Computed values

| Crystal | Symmetry | System | Functional | Result |
|---|---|---|---|---|
| La3Sb2Te3 | P6_3/mcm | face: (0 0 1) | a learned potential, on slabs that it relaxed and DFT didn't | average surface energy of the equilibrium crystal shape from slabs relaxed with a machine-learned potential rather than DFT 0.48 J m-2; Wulff area fraction of the main facet family from slabs relaxed with a machine-learning potential but not with DFT 70 %; Wulff shape flatness (MLIP-relaxed slabs, no DFT relaxation) 1; elongation of the equilibrium crystal shape from slabs relaxed with a machine-learned potential rather than DFT 1.37; sphericity of the equilibrium crystal shape from slabs relaxed with a machine-learning potential rather than DFT 0.85; area fraction of {001} facets in the Wulff shape (MLIP-relaxed slabs, no DFT relaxation) 27 % |
| RbSbO3 | R-3 | - | a learned potential, on slabs that it relaxed and DFT didn't | average surface energy of the equilibrium crystal shape from slabs relaxed with a machine-learned potential rather than DFT 0.46 J m-2; Wulff area fraction of the main facet family from slabs relaxed with a machine-learning potential but not with DFT 46 %; Wulff shape flatness (MLIP-relaxed slabs, no DFT relaxation) 2.14; elongation of the equilibrium crystal shape from slabs relaxed with a machine-learned potential rather than DFT 1; sphericity of the equilibrium crystal shape from slabs relaxed with a machine-learning potential rather than DFT 0.84 |
| Fe10Ga3Sb4 | P63/m | - | a learned potential, on slabs that it relaxed and DFT didn't | average surface energy of the equilibrium crystal shape from slabs relaxed with a machine-learned potential rather than DFT 1.44 J m-2; Wulff area fraction of the main facet family from slabs relaxed with a machine-learning potential but not with DFT 53 %; Wulff shape flatness (MLIP-relaxed slabs, no DFT relaxation) 1; elongation of the equilibrium crystal shape from slabs relaxed with a machine-learned potential rather than DFT 1.16; sphericity of the equilibrium crystal shape from slabs relaxed with a machine-learning potential rather than DFT 0.94 |
| δ1-molybdenum mononitride | - | face: (0 0 1) | a learned potential, on slabs that it relaxed and DFT didn't | average surface energy of the equilibrium crystal shape from slabs relaxed with a machine-learned potential rather than DFT 2.42 J m-2; Wulff area fraction of the main facet family from slabs relaxed with a machine-learning potential but not with DFT 32 %; Wulff shape flatness (MLIP-relaxed slabs, no DFT relaxation) 1.02; elongation of the equilibrium crystal shape from slabs relaxed with a machine-learned potential rather than DFT 1; sphericity of the equilibrium crystal shape from slabs relaxed with a machine-learning potential rather than DFT 0.97; area fraction of {001} facets in the Wulff shape (MLIP-relaxed slabs, no DFT relaxation) 6 % |
| NaZnSiO2(BO3) | I4 | - | a learned potential, on slabs that it relaxed and DFT didn't | average surface energy of the equilibrium crystal shape from slabs relaxed with a machine-learned potential rather than DFT 0.60 J m-2; Wulff area fraction of the main facet family from slabs relaxed with a machine-learning potential but not with DFT 76 %; Wulff shape flatness (MLIP-relaxed slabs, no DFT relaxation) 1; elongation of the equilibrium crystal shape from slabs relaxed with a machine-learned potential rather than DFT 2.29; sphericity of the equilibrium crystal shape from slabs relaxed with a machine-learning potential rather than DFT 0.80 |
| Zn9GeS10 | C222_1 | - | a learned potential, on slabs that it relaxed and DFT didn't | average surface energy of the equilibrium crystal shape from slabs relaxed with a machine-learned potential rather than DFT 0.52 J m-2; Wulff area fraction of the main facet family from slabs relaxed with a machine-learning potential but not with DFT 40 %; Wulff shape flatness (MLIP-relaxed slabs, no DFT relaxation) 1.61; elongation of the equilibrium crystal shape from slabs relaxed with a machine-learned potential rather than DFT 1.05; sphericity of the equilibrium crystal shape from slabs relaxed with a machine-learning potential rather than DFT 0.85 |
| ScMgHfGaB5 | P-3m1 | - | a learned potential, on slabs that it relaxed and DFT didn't | average surface energy of the equilibrium crystal shape from slabs relaxed with a machine-learned potential rather than DFT 1.82 J m-2; Wulff area fraction of the main facet family from slabs relaxed with a machine-learning potential but not with DFT 54 %; Wulff shape flatness (MLIP-relaxed slabs, no DFT relaxation) 2.41; elongation of the equilibrium crystal shape from slabs relaxed with a machine-learned potential rather than DFT 1; sphericity of the equilibrium crystal shape from slabs relaxed with a machine-learning potential rather than DFT 0.81 |
| Sr5BiP2F | I4/mcm | face: (0 0 1) | a learned potential, on slabs that it relaxed and DFT didn't | average surface energy of the equilibrium crystal shape from slabs relaxed with a machine-learned potential rather than DFT 0.74 J m-2; Wulff area fraction of the main facet family from slabs relaxed with a machine-learning potential but not with DFT 42 %; Wulff shape flatness (MLIP-relaxed slabs, no DFT relaxation) 1.05; elongation of the equilibrium crystal shape from slabs relaxed with a machine-learned potential rather than DFT 1; sphericity of the equilibrium crystal shape from slabs relaxed with a machine-learning potential rather than DFT 0.95; area fraction of {001} facets in the Wulff shape (MLIP-relaxed slabs, no DFT relaxation) 1 % |
| GaSn2Bi | I-42d | face: (0 0 1) | a learned potential, on slabs that it relaxed and DFT didn't | average surface energy of the equilibrium crystal shape from slabs relaxed with a machine-learned potential rather than DFT 0.59 J m-2; Wulff area fraction of the main facet family from slabs relaxed with a machine-learning potential but not with DFT 56 %; Wulff shape flatness (MLIP-relaxed slabs, no DFT relaxation) 1; elongation of the equilibrium crystal shape from slabs relaxed with a machine-learned potential rather than DFT 1.01; sphericity of the equilibrium crystal shape from slabs relaxed with a machine-learning potential rather than DFT 0.95; area fraction of {001} facets in the Wulff shape (MLIP-relaxed slabs, no DFT relaxation) 9 % |
| Ti7Pt8AlSi8 | F-43m | - | a learned potential, on slabs that it relaxed and DFT didn't | average surface energy of the equilibrium crystal shape from slabs relaxed with a machine-learned potential rather than DFT 2.15 J m-2; Wulff area fraction of the main facet family from slabs relaxed with a machine-learning potential but not with DFT 72 %; Wulff shape flatness (MLIP-relaxed slabs, no DFT relaxation) 1; elongation of the equilibrium crystal shape from slabs relaxed with a machine-learned potential rather than DFT 1; sphericity of the equilibrium crystal shape from slabs relaxed with a machine-learning potential rather than DFT 0.93 |
| Ta3SbSe6 | P6322 | - | a learned potential, on slabs that it relaxed and DFT didn't | average surface energy of the equilibrium crystal shape from slabs relaxed with a machine-learned potential rather than DFT 0.43 J m-2; Wulff area fraction of the main facet family from slabs relaxed with a machine-learning potential but not with DFT 67 %; Wulff shape flatness (MLIP-relaxed slabs, no DFT relaxation) 4.12; elongation of the equilibrium crystal shape from slabs relaxed with a machine-learned potential rather than DFT 1; sphericity of the equilibrium crystal shape from slabs relaxed with a machine-learning potential rather than DFT 0.67 |
| SnO2 | Pbca | - | a learned potential, on slabs that it relaxed and DFT didn't | average surface energy of the equilibrium crystal shape from slabs relaxed with a machine-learned potential rather than DFT 1.62 J m-2; Wulff area fraction of the main facet family from slabs relaxed with a machine-learning potential but not with DFT 30 %; Wulff shape flatness (MLIP-relaxed slabs, no DFT relaxation) 1.02; elongation of the equilibrium crystal shape from slabs relaxed with a machine-learned potential rather than DFT 1.19; sphericity of the equilibrium crystal shape from slabs relaxed with a machine-learning potential rather than DFT 0.95 |
| La5Ni3Ga2Si3BrF | R3m | - | a learned potential, on slabs that it relaxed and DFT didn't | average surface energy of the equilibrium crystal shape from slabs relaxed with a machine-learned potential rather than DFT 0.57 J m-2; Wulff area fraction of the main facet family from slabs relaxed with a machine-learning potential but not with DFT 69 %; Wulff shape flatness (MLIP-relaxed slabs, no DFT relaxation) 4.24; elongation of the equilibrium crystal shape from slabs relaxed with a machine-learned potential rather than DFT 1; sphericity of the equilibrium crystal shape from slabs relaxed with a machine-learning potential rather than DFT 0.65 |
| KIr2HgPb5 | I4/mcm | face: (0 0 1) | a learned potential, on slabs that it relaxed and DFT didn't | average surface energy of the equilibrium crystal shape from slabs relaxed with a machine-learned potential rather than DFT 0.45 J m-2; Wulff area fraction of the main facet family from slabs relaxed with a machine-learning potential but not with DFT 24 %; Wulff shape flatness (MLIP-relaxed slabs, no DFT relaxation) 1.37; elongation of the equilibrium crystal shape from slabs relaxed with a machine-learned potential rather than DFT 1; sphericity of the equilibrium crystal shape from slabs relaxed with a machine-learning potential rather than DFT 0.93; area fraction of {001} facets in the Wulff shape (MLIP-relaxed slabs, no DFT relaxation) 22 % |
| gadolinium molybdate (Gd2Mo3O12) | Ia-3d | - | a learned potential, on slabs that it relaxed and DFT didn't | average surface energy of the equilibrium crystal shape from slabs relaxed with a machine-learned potential rather than DFT 0.65 J m-2; Wulff area fraction of the main facet family from slabs relaxed with a machine-learning potential but not with DFT 77 %; Wulff shape flatness (MLIP-relaxed slabs, no DFT relaxation) 1; elongation of the equilibrium crystal shape from slabs relaxed with a machine-learned potential rather than DFT 1; sphericity of the equilibrium crystal shape from slabs relaxed with a machine-learning potential rather than DFT 0.94 |
| MgVSi2O6 | C2/c | - | a learned potential, on slabs that it relaxed and DFT didn't | average surface energy of the equilibrium crystal shape from slabs relaxed with a machine-learned potential rather than DFT 1.46 J m-2; Wulff area fraction of the main facet family from slabs relaxed with a machine-learning potential but not with DFT 35 %; Wulff shape flatness (MLIP-relaxed slabs, no DFT relaxation) 1.21; elongation of the equilibrium crystal shape from slabs relaxed with a machine-learned potential rather than DFT 1.2; sphericity of the equilibrium crystal shape from slabs relaxed with a machine-learning potential rather than DFT 0.90 |
| KW4N6 | P-6m2 | - | a learned potential, on slabs that it relaxed and DFT didn't | average surface energy of the equilibrium crystal shape from slabs relaxed with a machine-learned potential rather than DFT 1.15 J m-2; Wulff area fraction of the main facet family from slabs relaxed with a machine-learning potential but not with DFT 48 %; Wulff shape flatness (MLIP-relaxed slabs, no DFT relaxation) 2.63; elongation of the equilibrium crystal shape from slabs relaxed with a machine-learned potential rather than DFT 1; sphericity of the equilibrium crystal shape from slabs relaxed with a machine-learning potential rather than DFT 0.81 |
| Hf2MnHg2 | I4/mmm | - | a learned potential, on slabs that it relaxed and DFT didn't | average surface energy of the equilibrium crystal shape from slabs relaxed with a machine-learned potential rather than DFT 1.36 J m-2; Wulff area fraction of the main facet family from slabs relaxed with a machine-learning potential but not with DFT 34 %; Wulff shape flatness (MLIP-relaxed slabs, no DFT relaxation) 1.57; elongation of the equilibrium crystal shape from slabs relaxed with a machine-learned potential rather than DFT 1; sphericity of the equilibrium crystal shape from slabs relaxed with a machine-learning potential rather than DFT 0.91 |
| Bi2CuHf4S11Cl | P2_1/m | - | a learned potential, on slabs that it relaxed and DFT didn't | average surface energy of the equilibrium crystal shape from slabs relaxed with a machine-learned potential rather than DFT 0.45 J m-2; Wulff area fraction of the main facet family from slabs relaxed with a machine-learning potential but not with DFT 25 %; Wulff shape flatness (MLIP-relaxed slabs, no DFT relaxation) 1.55; elongation of the equilibrium crystal shape from slabs relaxed with a machine-learned potential rather than DFT 1.38; sphericity of the equilibrium crystal shape from slabs relaxed with a machine-learning potential rather than DFT 0.86 |
| KTb3Cu8Si8 | P4/mmm | - | a learned potential, on slabs that it relaxed and DFT didn't | average surface energy of the equilibrium crystal shape from slabs relaxed with a machine-learned potential rather than DFT 1.32 J m-2; Wulff area fraction of the main facet family from slabs relaxed with a machine-learning potential but not with DFT 37 %; Wulff shape flatness (MLIP-relaxed slabs, no DFT relaxation) 1.58; elongation of the equilibrium crystal shape from slabs relaxed with a machine-learned potential rather than DFT 1; sphericity of the equilibrium crystal shape from slabs relaxed with a machine-learning potential rather than DFT 0.91 |
| Rb3LaIrO6 | R-3c | - | a learned potential, on slabs that it relaxed and DFT didn't | average surface energy of the equilibrium crystal shape from slabs relaxed with a machine-learned potential rather than DFT 0.51 J m-2; Wulff area fraction of the main facet family from slabs relaxed with a machine-learning potential but not with DFT 71 %; Wulff shape flatness (MLIP-relaxed slabs, no DFT relaxation) 1; elongation of the equilibrium crystal shape from slabs relaxed with a machine-learned potential rather than DFT 2.5; sphericity of the equilibrium crystal shape from slabs relaxed with a machine-learning potential rather than DFT 0.84 |
| Mg4V2O9 | Ibam | - | a learned potential, on slabs that it relaxed and DFT didn't | average surface energy of the equilibrium crystal shape from slabs relaxed with a machine-learned potential rather than DFT 0.56 J m-2; Wulff area fraction of the main facet family from slabs relaxed with a machine-learning potential but not with DFT 73 %; Wulff shape flatness (MLIP-relaxed slabs, no DFT relaxation) 1.63; elongation of the equilibrium crystal shape from slabs relaxed with a machine-learned potential rather than DFT 1.99; sphericity of the equilibrium crystal shape from slabs relaxed with a machine-learning potential rather than DFT 0.77 |
| SnMoO4 | P2_13 | - | a learned potential, on slabs that it relaxed and DFT didn't | average surface energy of the equilibrium crystal shape from slabs relaxed with a machine-learned potential rather than DFT 0.33 J m-2; Wulff area fraction of the main facet family from slabs relaxed with a machine-learning potential but not with DFT 53 %; Wulff shape flatness (MLIP-relaxed slabs, no DFT relaxation) 1; elongation of the equilibrium crystal shape from slabs relaxed with a machine-learned potential rather than DFT 1; sphericity of the equilibrium crystal shape from slabs relaxed with a machine-learning potential rather than DFT 0.93 |
| ScZr2Cu2 | I4/mmm | - | a learned potential, on slabs that it relaxed and DFT didn't | average surface energy of the equilibrium crystal shape from slabs relaxed with a machine-learned potential rather than DFT 1.85 J m-2; Wulff area fraction of the main facet family from slabs relaxed with a machine-learning potential but not with DFT 37 %; Wulff shape flatness (MLIP-relaxed slabs, no DFT relaxation) 1.06; elongation of the equilibrium crystal shape from slabs relaxed with a machine-learned potential rather than DFT 1; sphericity of the equilibrium crystal shape from slabs relaxed with a machine-learning potential rather than DFT 0.97 |